Computed values

compound & space group & system & theory & lowest optical phonon at the zone centre (negative if imaginary) [cm⁻¹] \\
\hline
Sr6Ca2N4Se & R3m & +1.6% biaxial strain in the (0001) plane, other dimensions held & PET-MAD-S 1.6 (machine-learned potential) & 54.62 \\